Calculated properties

When the aqueous cleavage of the Si-O bond of SiF3-OSiH3 (a cluster model of SiO2) by H3PO4 (4 further explicit waters, etchant at 1 mol/L, associative path) is calculated with PBE0-D3(BJ)/SMD//B3LYP-D4 (remark: this method missed its lab check), the ΔG$_{TS4}$ relative to the sum of the isolated reactants (H transfer, T = 25 °C) is 33.4 kJ mol⁻¹, the free energy of the adduct INT4 relative to the isolated reactants at 25 °C is 23.9 kJ mol⁻¹, the Gibbs free energy at 25 °C of the fifth transition structure (breaking Si–O bond) referenced to the infinitely separated reactants is 46.9 kJ mol⁻¹ and the G(product complex) − G(separated reactants) at 25 °C is 27.5 kJ mol⁻¹.
We ran HSE06-D3(BJ)//r²SCAN+rVV10 with a CCSD(T) cluster correction on the reaction GeH3SiH3(g) + H* → SiH3* + GeH4(g) (exchange with a surface group; the molecule's Si atom gives one of its own H atoms to the leaving group, and takes the surface's) at a surface Si atom on hydrogen-terminated Si(001)-2×1 surface (slab area 2.36 nm² per cell) (remark: not checked against measurements) and found that its initial-state adsorption energy ΔE$_{ads}$ (negative if energetically favourable) is -0.50 eV, its E$_{rxn}$ (non-interacting reactants to non-interacting products) is -0.24 eV, its reaction energy from isolated reactants to adsorbed products (before desorption) is -0.41 eV and its desorption energy E$_{des}$ of the gaseous product is 0.17 eV.
When Ti(CH$_{2}$)* dissociation to Ti* + CH$_{2}$* over Si/Ti-terminated Ti$_{5}$Si$_{3}$(0001) is calculated with r²SCAN+rVV10//rev-vdW-DF2 (remark: the same calculation in rev-vdW-DF2 missed its lab check; run without spin, with rev-vdW-DF2's change with spin added; the program warned about an electronic state; the saddle has no imaginary mode on a rigid slab), the intrinsic activation energy of the surface step, from the adsorbed reactant is 0.06 eV.
We ran r²SCAN+rVV10 on a Pca2_1 Hf$_{0.5}$Zr$_{0.5}$O$_{2}$ (011) slab in vacuum (12 cation layers) (polar axis along c, alternating Hf and Zr planes, clean surfaces) (remark: not checked against measurements; it may have no barrier to the lower form; only metastable) and found that its ECN of cation layer 1 from the P+ surface is 4.5, its ECN of cation layer 2 from the P+ surface is 6.3, its ECN of cation layer 3 from the P+ surface is 6.6, its ECN of cation layer 4 from the P+ surface is 6.5, its ECN of cation layer 5 from the P+ surface is 6.5 and its ECN of cation layer 6 from the P+ surface is 6.4.
When ZnO:La (P6₃mc) with [La] = 5.9×10²⁰ cm⁻³ (1.39% of Zn sites) (periodic charge-neutral doping, pristine r2SCAN lattice constants, SOC not included) is calculated with LAK on r²SCAN geometries (remark: not checked against measurements), the height of the Fermi level above the conduction band bottom for rigid-band doping of the pure crystal to the same free-electron density is 0.835 eV and the density of states at E$_{F}$ with the host bands unperturbed and E$_{F}$ shifted to give the same electron concentration is 1.4e+21 per eV per cm³.
When Ge-Si bond oxidation by H$_{2}$O$_{2}$ + NH$_{3}$ in water (SiGe, cluster model GeH(OH)$_{2}$-SiH$_{3}$) (3 extra explicit H2O, preassociated etchant at 1 mol/L, multistep oxidation) is calculated with PBE0-D3(BJ)/SMD//B3LYP-D4 (remark: this method missed its lab check; the change with temperature is unreliable; ωB97M-V's barriers for Ge and SiGe are far above those from measured etch rates), the log10 of the Eyring rate constant per bond (s⁻¹) at 80 °C and 1 M preassociated etchant is 4.0.
When a defect pair of a hafnium atom occupying an aluminum lattice site and an yttrium atom occupying an aluminum lattice site in sapphire (Al$_{2}$O$_{3}$) (lowest-energy structure taken separately for each charge) is calculated with DFT-r2SCAN (remark: its two charges lie on unlike sites or axes; not checked against measurements), the (-/0) acceptor level above the valence band is 6.67 eV, the pressure coefficient of ε(0/-1) − E$_{V}$ is 22 meV/GPa and the pressure coefficient of the (0/-1) transition level relative to the conduction band, as depth below the CBM is 28 meV/GPa.
We ran DD-PBE0 on interstitial hydrogen in amorphous indium hafnium oxide (In:Hf = 5:1) (155-atom model no. 5, E$_{F}$ = E$_{CBM}$, chemical potential from ½H$_{2}$) (remark: a learned potential made the glass; not checked against measurements) and found that its site-minimum formation energy, charge +1 is -0.70 eV, its defect formation energy at the lowest-energy site (q = -1, only the hydride counted for q = -1) is 0.43 eV and its minimum formation energy across sites in the -1 charge state (O–H configuration with two electrons trapped nearby) is -0.05 eV.
We ran r²SCAN with half a core hole on an O atom (neighbours Zn at 1.88 Å (which has 3 O), Zn at 1.93 Å (4 O), In at 2.01 Å (4 O); 3.39 Å from the defect) at an O vacancy (charge +2; the missing O was bonded to 2 In and 1 Zn; nearest metals Zn at 2.8 Å, In at 2.9 Å, Zn at 3.2 Å, In at 3.3 Å and Ga at 3.6 Å) in underdense amorphous InGaZnO$_{4}$ of density 5.53 g/cm³ (1 eV line broadening, absolute energy scale set by the measured peak of ZnO) (remark: such values missed their lab check; a learned potential made the glass) and found that its leading-edge position of the O K-edge XAS at σ$_{abs}$ = 0.25 Mb is 531.15 eV, its normalized first moment of the O K-edge XAS spectrum over 528–548 eV is 538.76 eV, its 1st peak energy in O K-XANES (of 4 peaks) is 534.1 eV, its energy of the 2nd of 4 peaks in the O K-edge XANES is 536.1 eV, its O K-edge absorption peak energy (3rd of 4 peaks) is 540.9 eV and its position of the 4th of 4 absorption peaks at the O K edge is 547.4 eV.
When C dangling-bond defect with three C back-bonds near the SiO$_{2}$/diamond(111) interface (0.7 Å into the diamond from interface 2, total charge 0, reaction: C• + H2 → C-H + H) is calculated with r²SCAN+rVV10 (remark: one path at one site in one model; not checked against measurements), the initial-state energy relative to the isolated neutral dangling bond and gas-phase H$_{2}$ is -0.02 eV, the TS energy referenced to the separated reactants, neutral dangling bond and gas-phase H$_{2}$ is 0.42 eV, the final-state energy relative to the isolated neutral dangling bond and gas-phase H$_{2}$ is -0.01 eV and the reaction energy ΔE$_{r}$ with non-interacting reactants and non-interacting products is 0.14 eV.
We ran PBEsol ΔSCF on r²SCAN geometries on a defect pair of a magnesium atom occupying an aluminum lattice site and a zirconium atom occupying an aluminum lattice site in 2H-AlN (charge 0, atom: Mg with 4 N at 1.99 to 2.07 Å, part of the defect) (remark: such values missed their lab check, which had only other elements; the frozen core may make Mg's shifts 10 to 20% too large) and found that its Mg 2p core-level binding energy shift relative to substitutional Mg on the Al site in charge state -1 is 0.58 eV.
When Nb_Mg-doped MgZnO$_{2}$ (Pmc21) at 6.25% site fraction, 1.3×10²¹ Nb/cm³ (ordered alloy host at its undoped r2SCAN lattice constants, with a periodic neutral impurity array) is calculated with DFT-r2SCAN (remark: not checked against measurements), the average linear lattice strain if the cell were allowed to relax is 0.414 %, the linear strain along a after variable-cell relaxation is 0.828 %, the lattice strain along b if the cell were freed is 0.666 %, the c-axis lattice strain upon cell relaxation is -0.250 %, the linear lattice strain per unit dopant concentration is 3.13 Å3 and the theoretical bandgap shift caused solely by the dopants' lattice strain is -0.024 eV.
We ran DFT-r2SCAN on an O atom (bonded to 1 In, 1 Ga and 2 Zn at 1.90 to 2.18 Å) in amorphous In-Ga-Zn-O (In:Ga:Zn = 5:1:6) (pristine structure from quench run 5) (remark: such values missed their lab check; a learned potential made the glass) and found that its ¹⁷O quadrupolar coupling constant C_Q is 2.68 MHz and its η$_{Q}$ is 0.10.
We ran DFT (LDA) on polar orthorhombic (Pca21) HfO2 with Sr on 3.12% of the cation sites and Nb on 6.25% of the cation sites (stress-free, one quasi-random Hf29Nb2SrO64 cell, single domain, axis 1 the long one and 3 along the polarization as counted from fluorite) (remark: not checked against measurements) and found that its elastic tensor component C$_{11}$ is 410 GPa, its elastic tensor component C$_{22}$ is 403 GPa, its elastic tensor component C$_{33}$ is 382 GPa, its elastic tensor component C$_{23}$ is 137 GPa, its elastic tensor component C$_{13}$ is 130 GPa and its elastic tensor component C$_{12}$ is 167 GPa.
We ran r²SCAN on r²SCAN+rVV10 geometries on heavily Br-doped γ-InSe (R3m), [Br] = 3.4×10²⁰ cm⁻³ (2% of Se sites) (layered bulk crystal, neutral dopants repeated periodically, site touching 3 In in the upper half of its layer along z, lattice constants of the undoped crystal (r2SCAN+rVV10), site symmetry 3m, SOC excluded) (remark: the same calculation in HSE06 missed its lab check; another form is close in energy, and other methods may prefer it; the sampled k-points may miss some valleys) and found that its optical m* for n-type carriers is 0.331 m₀ and its plasma energy E$_{p}$ without background dielectric screening is 1.19 eV.
We ran RPBE//r²SCAN+rVV10 on the reaction Ni* + 2 F* + C2H6(g) → Ni vacancy + NiF(C2H5)(g) + HF(g) at a top Ni atom (originally bonded to 5 F) on NiF$_{2}$ (110) (1.20 nm^2 surface supercell) (remark: r2SCAN+rVV10 missed its lab check on which materials etch; another spin state is close in energy) and found that its overall reaction energy per atom removed is 3.58 eV.